Calculated properties

ScTiNi (P-62m), (10-10) surface, 3.6 Å film
functional: r²SCAN
net magnetic moment: 0.40 μB/atom

Ti2Co, (001) film, about 10 Å thick ({100} on the underlying cubic axes), with Nb for the outermost Ti
functional: PBEsol+SOC
net magnetic moment: 0.41 μB/atom

Pd$_{4}$Ni, (001) surface slab, ~9 Å thick ({100} of the parent cubic lattice), outermost Pd replaced by Au
functional: GGA-PBEsol
net magnetic moment: 0.26 μB/atom

Fe2Al (I4/mmm), (100) surface, 5.7 Å film
functional: GGA-PBEsol
net magnetic moment: 1.54 μB/atom

Mn2Pt6Ni (Fmmm), (001) surface, 11.6 Å film
functional: LDA
remark: not the ground state
net magnetic moment: 0.89 μB/atom

SrPt$_{2}$CuSi$_{2}$, (10$\bar{1}$0) surface slab, thickness ≈ 11 Å, indices referred to the ordered cell, Co substituted for the outermost Pt
functional: r²SCAN
net magnetic moment: 0.18 μB/atom

BaPbUCoO6 (F-43m)
functional: PBEsol+SOC
net magnetic moment: 0.30 μB/atom

tetragonal Cs$_{4}$CrS$_{4}$ (I$\bar{4}$2m, tetragonal)
functional: r²SCAN
net magnetic moment: 0.22 μB/atom